First-principles data

| compound | symmetry | system | method | remark | result |
|---|---|---|---|---|---|
| monoclinic As2TeSe2 | C2/m, No. 12 | N atom occupying a Te lattice site, in the growth that favours it most | r²SCAN+rVV10 with HSE06 band edges | - | E_form (E_F at midgap) 2.64 eV |
| tetragonal Sr2RhIr3Sn4 | P-4m2, No. 115 | - | DFT-r2SCAN | - | EFG V_zz (Rh) 1.04 ×10²¹ V/m² |
| tetragonal Ba5Ge2As | I4/mcm, No. 140 | - | DFT-r2SCAN | - | n(Ba 5p) per atom summed over filled states 6.0; VBM-referenced center of mass of the occupied Ba 5p partial DOS -14.33 eV; n(Ge 4s) per atom summed over filled states 1.7; VBM-referenced center of mass of the occupied Ge 4s partial DOS -7.63 eV; n(Ge 4p) per atom summed over filled states 4.0; VBM-referenced center of mass of the occupied Ge 4p partial DOS -1.45 eV |
| monoclinic Sc5Zr | Cm, No. 8 | - | DFT-r2SCAN | - | electron population outside the atomic regions per formula unit 0.36 |
| LaZn/Si (110) metal-semiconductor junction | - | - | DFT-r2SCAN | - | specific interfacial energy -0.51 J/m² |
| monoclinic AuInS | P2_1/c, No. 14 | 197Au Mössbauer spectrum | DFT-r2SCAN | - | quadrupole splitting ΔE_Q of Au 3.79 mm/s; EFG V_zz (Au) 35.0 ×10²¹ V/m²; EFG asymmetry parameter η at the Au site 0.37 |
| Ba2Ca2P2O | I4/mmm | - | r²SCAN + SOC | The undoped crystal's own electrons and holes change the coefficient by 10 μV/K or more up to 10¹⁸ per cm³ at 900 K, and the second set's often at heavier doping and lower temperature too. Those values hang on the gap, and on giving electrons and holes the same relaxation time. r2SCAN usually makes a gap too narrow. HSE06 gives these bands a gap of 1.09 eV | Seebeck coefficient S_c of the undoped material at 900 K -87 uV/K |
| orthorhombic BaNdGaO4 | P2_12_12_1, No. 19 | Gd atom occupying a Nd lattice site, in the growth that favours it most | r²SCAN with HSE06 band edges | further charges may be stable | formation energy in the 0 charge state with the Fermi level at the valence band maximum 0.18 eV |
| BaIn2O4 | P21/c | La on Ba's site, site 4e at 0.25 0.74 0.31, in the growth that favours it most | r²SCAN with HSE06 band edges | further charges may be stable | formation energy in the +1 charge state with the Fermi level at the valence band maximum -2.34 eV; formation energy in the 0 charge state with the Fermi level at the valence band maximum 0.36 eV |
| orthorhombic La2FeRu2 | Immm, No. 71 | - | r²SCAN + SOC | - | magneto-crystalline anisotropy energy density K_MCA 0.011 MJ/m³; magnetic anisotropy ΔE 0.0070 meV per magnetic atom |
| Mg2ZnO3 | Cc | - | DFT-r2SCAN | - | one-dimensional r.m.s. amplitude of vibration of magnesium atoms at 298 K 0.077 Å; one-dimensional r.m.s. amplitude of vibration of zinc atoms at 298 K 0.081 Å; one-dimensional r.m.s. amplitude of vibration of oxygen atoms at 298 K 0.079 Å |
| orthorhombic Zr4Fe3Rh | Pmmm, No. 47 | - | r²SCAN + SOC | - | magneto-crystalline anisotropy energy density K_MCA 0.068 MJ/m³; magnetic anisotropy ΔE 0.019 meV per magnetic atom |
| Zr2CuGe4 | Cmcm | holes | r²SCAN + SOC | The undoped crystal's own electrons and holes change the coefficient by 10 μV/K or more up to 10²¹ per cm³ at 300 K, up to 10²¹ at 600 K and up to 10²¹ at 900 K, and the second set's often at heavier doping and lower temperature too. Those values hang on the overlap, and on giving electrons and holes the same relaxation time | maximum PF/τ at 300 K 0.93 ×10¹⁰ W/(m K² s); maximum PF/τ at 600 K 2.0 ×10¹⁰ W/(m K² s); maximum PF/τ at 900 K 3.2 ×10¹⁰ W/(m K² s) |
| tetragonal Sr2Cu4SnSb3 | P-4m2, No. 115 | - | DFT-r2SCAN | - | shear modulus G 22.1 GPa; tensile modulus 59.8 GPa; A^U 0.45 |
| Ti5Co3 | P63/mcm | - | r²SCAN + SOC | - | magneto-crystalline anisotropy energy density K_MCA 0.059 MJ/m³; magnetic anisotropy ΔE 0.0051 meV per magnetic atom; spin magnetization μ₀M 0.08 T |
| Sr4BiNTe | I4mm | - | HSE06 + SOC | - | Seebeck coefficient S_c of the undoped material at 900 K -16 uV/K |
| Fd-3m MgAl2O4(100) on I-4 ZnAl2Se4(100) | - | - | r²SCAN+rVV10 | - | work of separation (WoS) 0.98 J/m²; interface dipole potential -0.86 eV |
| Sr2CaIrO6 | I4/m | - | r²SCAN + SOC | - | magneto-crystalline anisotropy energy density K_MCA -0.49 MJ/m³; magnetic anisotropy ΔE -0.42 meV per magnetic atom |
| tetragonal LaCo2As2 | I4/mmm, No. 139 | - | r²SCAN + SOC | - | magneto-crystalline anisotropy energy density K_MCA 0.24 MJ/m³; magnetic anisotropy ΔE 0.065 meV per magnetic atom; μ₀H_K 2.3 T; dimensionless magnetic hardness (κ) 2.09; upper bound on (BH)_max 14 kJ/m³ |
| tetragonal TiNiPt2 | I4/mmm, No. 139 | - | DFT-r2SCAN | - | EFG V_zz (Pt) 11.4 ×10²¹ V/m²; EFG asymmetry parameter η at the Pt site 0.00 |
| n = 2 Ruddlesden–Popper Sr3Ti2O7 | - | Ti on the Sr site, site 4e at 0 0 0.18, in the growth that favours it most | r²SCAN with HSE06 band edges | further charges may be stable | E_form (E_F at midgap) -1.96 eV |
| orthorhombic BaLu2O4 | Pnma, No. 62 | Cl atom occupying an O lattice site, site 4c at 0.29 0.25 0.85, in the growth that favours it most | r²SCAN with HSE06 band edges | further charges may be stable | formation energy in the +1 charge state with the Fermi level at the valence band maximum -1.48 eV |
| V2FeNiIr2Al2 | P-4m2 | - | r²SCAN + SOC | - | magneto-crystalline anisotropy energy density K_MCA 0.68 MJ/m³; magnetic anisotropy ΔE 0.11 meV per magnetic atom; μ₀H_K 8.2 T; dimensionless magnetic hardness (κ) 4.42; upper bound on (BH)_max 9 kJ/m³ |
| cubic Fe2NiSi | F-43m, No. 216 | - | DFT-r2SCAN | - | lowest-energy plasmon 18.64 eV |
| orthorhombic SrAu2Ge | Cmcm, No. 63 | 197Au Mössbauer spectrum | DFT-r2SCAN | - | quadrupole splitting ΔE_Q of Au -2.01 mm/s; EFG V_zz (Au) -18.9 ×10²¹ V/m²; EFG asymmetry parameter η at the Au site 0.16 |
| monoclinic Ni2Pt6Au | C2/m, No. 12 | 197Au Mössbauer spectrum | DFT-r2SCAN | - | quadrupole splitting ΔE_Q of Au -1.28 mm/s; EFG V_zz (Au) -10.9 ×10²¹ V/m²; EFG asymmetry parameter η at the Au site 0.82 |
| beta-Ba2TiO4 | - | O self-interstitial, in the growth that favours it most | r²SCAN with HSE06 band edges | - | E_form (E_F at midgap) 0.70 eV |
| MnAl3 | Pnma | - | DFT-r2SCAN | - | J_s 0.54 T; DOS spin polarization at E_F 2 % |
| orthorhombic Ba3HfF10 | Cmcm, No. 63 | O atom occupying a F lattice site, site 8g at 0.16 0.6 0.25 | r²SCAN with HSE06 band edges | - | E(+3/+2) - E_VBM 0.19 eV |
| tetragonal FeRh6Ir | P4/mmm, No. 123 | - | r²SCAN + SOC | - | orbital moment of Fe for c-axis magnetisation 0.037 Bohr magnetons; Fe orbital moment for magnetization along [110] 0.049 Bohr magnetons |
| hexagonal La2O3 | - | diffusion of interstitial As, charge state +3 | DFT-HSE06 | - | migration barrier within the (0 0 1) plane 2.20 eV |
| orthorhombic Zr2TaAu | Pmmm, No. 47 | 197Au Mössbauer spectrum | DFT-r2SCAN | - | quadrupole splitting ΔE_Q of Au -2.60 mm/s; EFG V_zz (Au) -23.4 ×10²¹ V/m²; EFG asymmetry parameter η at the Au site 0.54 |